First-principles data

We ran PBE0-D3(BJ) on gaseous Hf(NHtBu)(OMe)3 and found that its r(Hf-N) between the central atom and the ligand is 2.037 Å, its r(Hf-O) between the central atom and the ligand is 1.920 Å, its IAO atomic charge at the Hf center is 1.52 e and its net atomic charge of the central hafnium atom by Bader partitioning is 2.63 e. We ran RPBE ΔSCF on r2SCAN+rVV10 geometries on a surface Mo atom (bonded to O and 10 Mo, and to N of the adsorbate; 0.9 Å below the adsorbate-free surface's top heavy atom; one of 2 alike) beside the adsorbed product of the step Ti(NMe2)4 → Ti(NMe2)3* + NMe2* on Mo(110) surface with a 1/2 ML (2×1) oxygen overlayer in threefold sites (coverage 0.89 per nm²) (remark: its lab check passed, but had no case like this; the product may have lower forms) and found that its Mo 3d5/2 binding energy (referenced to the Fermi level, calibrated to one measured line) is 227.98 eV and its Mo 3d5/2 core-level shift with respect to the substrate line is 0.09 eV. We ran PBE0-D3(BJ) on the gas-phase reaction SnEt4 + H2O → SnEt3(OH) + C2H6 (remark: not checked against measurements) and found that its enthalpy change of the reaction at 298 K is -50.0 kJ mol⁻¹ and its entropy change of the reaction at 298 K and 1 bar is 26 J/(mol K). When the reaction SiH3Cl* → SiH2Cl* + H* on Si-terminated HfSi(210) (axes b < c < a) is calculated with optB88-vdW//rev-vdW-DF2 (remark: the same calculation in rev-vdW-DF2 missed its lab check; it probably has a faster way to split), the Ea from the adsorbed reactant is 0.24 eV and the apparent activation energy relative to the gas-phase reactant is -1.26 eV.